First-principles data

Formula, Symmetry, Case, Method, Result
ordered Ba0.5Sr0.5Zn, "R3m, rhombohedral", "V_Zn^0 (site 2 of 2), calculated in a cell of 28 atoms", optPBE-vdW, density of states within about 0.4 eV of the Fermi energy 1.005 states/eV per atom
LiBa2RuO6, "Fm-3m, cubic", "Ca_Ba, on 1 of 8 sublattice sites", GGA-PBEsol, density of states within about 0.4 eV of the Fermi energy 0.513 states/eV per atom; total magnetic moment per cell 0.000 Bohr magnetons; largest local magnetic moment (spin contribution) 0.000 Bohr magnetons
Ti4Si2CN, "P-3m1, trigonal", "Ga_Si, on 1 of 8 sublattice sites", r2SCAN+D3(BJ), density of states within about 0.4 eV of the Fermi energy 0.389 states/eV per atom
InTe, "Fm-3m, cubic", "Lu_In, on 1 of 16 sublattice sites", r2SCAN+SOC, density of states within about 0.4 eV of the Fermi energy 0.421 states/eV per atom
ZrTaSe4, "P-3m1, trigonal", -, HSE06+D3(BJ), density of states within about 0.4 eV of the Fermi energy 0.284 states/eV per atom
Ir4PbGe3, Pm, -, r2SCAN-L, density of states within about 0.4 eV of the Fermi energy 0.421 states/eV per atom
half-Heusler MgCuSb, "F-43m, cubic", "Ag_Mg, with 25% silver", r²SCAN, density of states within about 0.4 eV of the Fermi energy 0.207 states/eV per atom
V5Al, Cmmm, -, r2SCAN+D3(BJ), density of states within about 0.4 eV of the Fermi energy 0.968 states/eV per atom
Ta5W2VC8, "Cm, monoclinic", "Vac_Ta^0 (site 1 of 5), calculated in a cell of 48 atoms", mBEEF, density of states within about 0.4 eV of the Fermi energy 0.331 states/eV per atom
TiNbAlN, P-6m2, "neutral Al vacancy (next to 6 Al and 6 Nb), 32-atom cell", HSE03, density of states within about 0.4 eV of the Fermi energy 0.404 states/eV per atom
Sn8Si7C, "P1, triclinic", "V_Sn^0 (site 2 of 8), calculated in a cell of 32 atoms", HSE03, density of states within about 0.4 eV of the Fermi energy 0.212 states/eV per atom
VPd4Cu3, Pmma, "neutral Pd-on-V antisite, 32-atom cell", GAM, density of states within about 0.4 eV of the Fermi energy 0.669 states/eV per atom; spin polarization around the Fermi energy 44.70 %; total magnetic moment per cell 5.64 Bohr magnetons; largest local magnetic moment (spin contribution) 1.644 Bohr magnetons
Ni12Sn3Bi, "P4/mmm, tetragonal", -, optB86b-vdW, density of states within about 0.4 eV of the Fermi energy 0.658 states/eV per atom
Pt3Au, "Pmmm, orthorhombic", -, HSE, density of states within about 0.4 eV of the Fermi energy 0.879 states/eV per atom
La2Rh2Au, Cmmm, -, GGA-PBEsol, density of states within about 0.4 eV of the Fermi energy 0.630 states/eV per atom
ordered Ta0.75Nb0.25Co2, "P3m1, trigonal", "Ir_Co (site 3 of 4), on 1 of 24 sublattice sites", GGA-PBEsol, density of states within about 0.4 eV of the Fermi energy 1.395 states/eV per atom; spin polarization around the Fermi energy -2.63 %; largest local magnetic moment (spin contribution) 0.307 Bohr magnetons